Computed values

Mg<sub>5</sub>HgS<sub>2</sub>Se<sub>2</sub>Te<sub>2</sub> (P1) was studied in PET-OMAD-S (machine-learned potential), where its formation energy equals -1.0 eV atom⁻¹.

Within HSE06, Na<sub>2</sub>CdSnTe<sub>4</sub> (sodium cadmium tin telluride) (I-4) is found to have a formation energy of -0.6 eV atom⁻¹.

CsAlC2O6 (R-3) was studied in SevenNet-0 (machine-learned potential), where its formation energy equals -2.0 eV atom⁻¹.

Within MS1, HfSi<sub>2</sub>C<sub>3</sub> (P3m1) is found to have a formation energy of -0.1 eV atom⁻¹.

Within PBEsol, Al<sub>6</sub>GaN<sub>3</sub>As<sub>4</sub> (R3m) is found to have a formation energy of -0.4 eV atom⁻¹.

the Zr-Rh-Ni compound Zr<sub>6</sub>RhNi (Pm-3) was studied in MACE-MPA-0 (machine-learned potential), where its formation energy equals -0.2 eV atom⁻¹.

Within LDA, the Nb-Cr-Ru compound Nb<sub>2</sub>CrRu (Fm-3m) is found to have a formation energy of -0.1 eV atom⁻¹.

Within HSE06, the La-Y-Rh-Pd compound LaYRhPd (Amm2) (remark: doubtful: it includes the strain energy of another functional's geometry) is found to have a formation energy of -1.0 eV atom⁻¹.

Within PBEsol, Ti<sub>2</sub>PtIrCu<sub>2</sub>Al<sub>2</sub> (P-4m2) is found to have a formation energy of -0.7 eV atom⁻¹.

La<sub>2</sub>RhC (lanthanum rhodium carbide) (Immm) was studied in PBEsol, where its formation energy equals -0.3 eV atom⁻¹.

NaAg<sub>3</sub>Br<sub>3</sub>I (Cm) was studied in r²SCAN+D3(BJ)-ATM (remark: doubtful: it includes the strain energy of another functional's geometry), where its formation energy equals -0.8 eV atom⁻¹.

Within MACE-MPA-0 (machine-learned potential), the Zr-Mg-In compound Zr<sub>2</sub>MgIn (I4/mmm) is found to have a formation energy of -0.2 eV atom⁻¹.

Within HSE06, Cs2SeI4 (I4/mmm) is found to have a formation energy of -1.1 eV atom⁻¹.

Within r2SCAN, Be<sub>2</sub>Zn<sub>3</sub>Se<sub>4</sub>Te (Imm2) is found to have a formation energy of -0.8 eV atom⁻¹.

ZnCdSn<sub>3</sub>O<sub>8</sub> (zinc cadmium tin oxide) (Cm) was studied in SOGGA (remark: doubtful: it includes the strain energy of another functional's geometry), where its formation energy equals -1.5 eV atom⁻¹.

Within HSE06, the Sc-Nb compound ScNb<sub>5</sub> (Cmmm) (remark: doubtful: it includes the strain energy of another functional's geometry) is found to have a formation energy of 0.1 eV atom⁻¹.

Within mBEEF, Ta<sub>2</sub>HfB<sub>6</sub> (tantalum hafnium boride) (P6/mmm) is found to have a formation energy of -0.7 eV atom⁻¹.

diruthenium trisilicide (I4/mmm) was studied in r2SCAN, where its formation energy equals -0.4 eV atom⁻¹.

Within HSE06, MnNiP<sub>4</sub> (manganese nickel phosphide) (P2/m) is found to have a formation energy of -0.3 eV atom⁻¹.

ordered Ga<sub>0.5</sub>Al<sub>0.5</sub>As (Pmm2) was studied in AM05 (remark: doubtful: it includes the strain energy of another functional's geometry), where its formation energy equals -0.4 eV atom⁻¹.

BaZn2InSn (I-4m2) was studied in HSE06, where its formation energy equals -0.4 eV atom⁻¹.

Within SG4, ordered Cd<sub>0.875</sub>Zn<sub>0.125</sub>Se (P3m1) is found to have a formation energy of -0.5 eV atom⁻¹.

Within r2SCAN, ordered In<sub>0.25</sub>Ga<sub>0.25</sub>Al<sub>0.5</sub>As<sub>0.5</sub>Sb<sub>0.5</sub> (P2) is found to have a formation energy of -0.3 eV atom⁻¹.

RbPSe<sub>3</sub> (Immm) was studied in HSE06, where its formation energy equals -0.6 eV atom⁻¹.